First-principles data

GGA-PBEsol run on InGa2AlO6 (space group R3, no. 146), point defect Ti_In, site fraction 1/4 finished: a-axis length = 5.056 angstrom, c = 13.55 angstrom, average distance from the dopant site to its 6 nearest neighbors = 2.059 angstrom, lattice volume change on a per-atom basis = -0.765 %